N on O's site next to Si on Zr's site in monoclinic ZrO2 [P21/c] (charge +2, spin 1/2, on the O site with 3 Zr at a mean 2.09 Å, about C1 symmetry, nucleus: Zr with 7 O at 2.04 to 2.33 Å, 4.4 Å from the atom with the most spin) was studied in r²SCAN on HSE06 geometries (remark: the isotropic part lacks core polarization; in a test radical the isotropic part was over 25% off the all-electron value), where its axial hyperfine parameter b of ⁹¹Zr (defined by A∥ = a + 2b) equals -0.77 MHz.

Within DD-PBE0 on HSE06 geometries, a defect pair of a Ga dopant on a Hf site and a F dopant on an O site (GaHf–FO) in ordered Hf0.5Zr0.5O2 [Pc] (polar orthorhombic phase, Hf and Zr in alternate (001) planes, charge -1, spin 1/2, on the O site with 2 Hf and 1 Zr at a mean 2.11 Å, about C1 symmetry, nucleus: Zr with 7 O at 2.01 to 2.30 Å, 3.45 Å from the atom with the most spin) (remark: this charge is never the stable one; the isotropic part lacks core polarization) is found to have an axial hyperfine parameter b of ⁹¹Zr (defined by A∥ = a + 2b) of -0.84 MHz.

Within PBEsol on HSE06 geometries, a defect pair of the O self-interstitial and a Zr dopant on a Hf site (O_i–Zr_Hf) in hafnia [Pca21] (charge -1, spin 1/2, about C1 symmetry, nucleus: Zr with 8 O at 2.05 to 2.32 Å, part of the defect, 4.3 Å from the atom with the most spin) (remark: this charge is never the stable one; the electron may be partly the host's own; the isotropic part lacks core polarization) is found to have an axial hyperfine parameter b of ⁹¹Zr (defined by A∥ = a + 2b) of -5.11 MHz.

A Zr-site vacancy (VZr) in zirconium orthosilicate [I41/amd] (charge -1, spin 1/2, about C1 symmetry, nucleus: Zr with 8 O at 1.98 to 2.38 Å, 2.38 Å from the atom with the most spin) was studied in PBEsol on HSE06 geometries (remark: this charge is never the stable one; the state is in doubt; the isotropic part lacks core polarization), where its axial hyperfine parameter b of ⁹¹Zr (defined by A∥ = a + 2b) equals 0.38 MHz.

Within DFT-HSE06, a defect pair of a Zr dopant on an Al site and a Cl dopant on an O site (ZrAl–ClO) in α-aluminum oxide [R-3c] (charge +1, spin 1/2, about C1 symmetry, nucleus: Zr with 5 O at 2.01 to 2.27 Å and 1 Cl at 2.39 Å, part of the defect and with the most spin) (remark: hardly checked against measurements for such a metal; the orbital term is left out, and may be large; the isotropic part lacks core polarization) is found to have an axial hyperfine parameter b of ⁹¹Zr (defined by A∥ = a + 2b) of 24.4 MHz.

Within r²SCAN on HSE06 geometries, Hf on Si's site next to Zr on Si's site in alpha-quartz SiO2 [P3221] (charge -1, spin 1/2, about C1 symmetry, nucleus: Zr with 4 O at 1.97 to 2.00 Å, part of the defect and with the most spin) (remark: hardly checked against measurements for such a metal; a lower, rearranged state exists; the orbital term is left out, and may be large; the isotropic part lacks core polarization; in a test radical the isotropic part was over 25% off the all-electron value) is found to have an axial hyperfine parameter b of ⁹¹Zr (defined by A∥ = a + 2b) of -10.6 MHz.